First-principles data

compound, system, method, remark, pre-recoil average Bader net charge of the silicon atoms bonded to it [e]
hydrogen-terminated silicon (111) surface (one H per topmost atom) after replacing 0.9 hydrogen atoms per square nanometer with fluorine, "recoil ejection of F from the surface, T = 0 K, cell area A = 1.15 nm², outward recoil ⊥ surface, outermost F bound to 1 surface Si", DFT (r2SCAN), Bader's method divides the host's own bonds unreliably, 0.65